DFT results

r2SCAN with HSE06 band edges run on InMg₂PN₄ in Pmn2₁, N_In, host decomposition products as atomic reservoirs finished: formation energy with Fermi level in mid gap = 5.71 eV